{"formula": "Pd8InSn2", "sg": "Immm", "xc": "DFT (PBEsol)", "lowest ω_opt(Γ) (< 0 if imaginary) [cm^-1]": 57.50}
{"formula": "LiLuSTe", "sg": "P3m1", "case": "(11-20) surface, 8.2 Å film", "xc": "HSE06 hybrid DFT", "nearest-neighbor distance averaged over all atoms [Å]": 2.528, "distance between the top and bottom atomic planes of the slab [Å]": 6.832, "minimum distance between any two atoms [Å]": 2.344}
{"formula": "tetragonal Ba-Mg-In-Ga compound Ba₂Mg₄InGa₃", "sg": "P4̄m2", "case": "point defect Cd_Mg (site 2 of 3), 1 in 16", "xc": "HSE12s", "electronic DOS in a window of about ±0.4 eV centered on the Fermi energy [states/eV per atom]": 0.537}
{"formula": "monoclinic cobalt tin germanide Co₂SnGe", "sg": "P2₁/c", "xc": "PET-OMat-S (machine-learned potential)", "Voigt–Reuss–Hill shear modulus [GPa]": 54.35, "E_Hill [GPa]": 142.9, "Voigt-Reuss-Hill Poisson ratio ν_VRH": 0.315, "speed of sound (longitudinal, polycrystalline) [km/s]": 4.847, "polycrystalline shear wave velocity [km/s]": 2.521, "ΘD (elastic) [K]": 340.5}
{"formula": "YScGa6Al4N12", "sg": "C2", "xc": "MACE-MPA-0 (machine-learned potential)", "Voigt–Reuss–Hill shear modulus [GPa]": 75.30, "E_Hill [GPa]": 195.3, "highest zone-center phonon frequency of the computed cell [cm^-1]": 697.1, "energy of mixing ΔE_mix (reference states: YGa₃Al₂N₆ and ScGa₃Al₂N₆, both in space group C222) [meV/atom]": 1.588, "Voigt-Reuss-Hill Poisson ratio ν_VRH": 0.297, "speed of sound (longitudinal, polycrystalline) [km/s]": 7.390}
{"formula": "tetragonal La-Co-Zn-Bi compound La₂CoZnBi", "sg": "P4/mmm", "case": "point defect Zn_Bi (q = 0), 30-atom cell, from the pure elements", "xc": "MACE-MPA-0 (machine-learned potential)", "formation enthalpy [eV]": 1.9}
{"formula": "Pb3SnSe2Te2", "sg": "P4mm", "case": "Sb substituting for Sn, 1 in 4", "xc": "rVV10", "remark": "doubtful", "substitution energy [eV]": 0.9}
{"formula": "AgBO2", "sg": "C2/c", "case": "(100) surface, 8.7 Å film", "xc": "r2SCAN meta-GGA", "γ_surf [J m-2]": 0.8}